1. HfTa2TiSi2 (Pmc21): GGA-PBEsol speed of sound (longitudinal, polycrystalline) 5.661 km s⁻¹, speed of sound (shear waves, polycrystal) 3.385 km s⁻¹, Debye characteristic temperature from elastic data 441.3 K
2. CoPt₅ (Cmmm): GGA-PBEsol speed of sound (longitudinal, polycrystalline) 4.539 km s⁻¹, speed of sound (shear waves, polycrystal) 2.260 km s⁻¹, Debye characteristic temperature from elastic data 310.3 K
3. MoW₂Pt₆Cu₃ (Cmmm): GGA-PBEsol speed of sound (longitudinal, polycrystalline) 4.824 km s⁻¹, speed of sound (shear waves, polycrystal) 2.587 km s⁻¹, Debye characteristic temperature from elastic data 355.8 K
4. InAl₂GaAs₂Sb₂ (Cm): PET-OMat-S (machine-learned potential) speed of sound (longitudinal, polycrystalline) 4.348 km s⁻¹, speed of sound (shear waves, polycrystal) 2.463 km s⁻¹, Debye characteristic temperature from elastic data 267.9 K
5. Sc₆Al₂O (Fm3̄m): SevenNet-0 (machine-learned potential) speed of sound (longitudinal, polycrystalline) 6.658 km s⁻¹, speed of sound (shear waves, polycrystal) 3.304 km s⁻¹, Debye characteristic temperature from elastic data 416.6 K
6. Ba₃Sr₃Bi₂SbCl₃ (Cm): HISS speed of sound (longitudinal, polycrystalline) 2.185 km s⁻¹, speed of sound (shear waves, polycrystal) 1.237 km s⁻¹, Debye characteristic temperature from elastic data 121.1 K
7. Cr₂ZrS₄ (C2/m): GGA-PBEsol speed of sound (longitudinal, polycrystalline) 6.060 km s⁻¹, speed of sound (shear waves, polycrystal) 3.473 km s⁻¹, Debye characteristic temperature from elastic data 444.2 K
8. Rb2K2Zn2SiGe (Amm2): GGA-PBEsol speed of sound (longitudinal, polycrystalline) 2.982 km s⁻¹, speed of sound (shear waves, polycrystal) 1.609 km s⁻¹, Debye characteristic temperature from elastic data 168.9 K